Calculated properties

With ωB97M-V//PBE0-D3(BJ), we obtain for gaseous ReCp(CO)2(NMe3) a ground-state 2S+1 of 1.

Calculations on C* on Ir(211) with 3.7 pre-adsorbed O* per nm² (supercell area of 1.09 nm²) with RPBE//rev-vdW-DF2 (remark: the same calculation in rev-vdW-DF2 missed its lab check on clean surfaces) yield a formation energy relative to CH4(g) and H2(g) of 2.11 eV and a change in adsorption energy relative to the clean surface (positive = weaker binding) of 0.53 eV.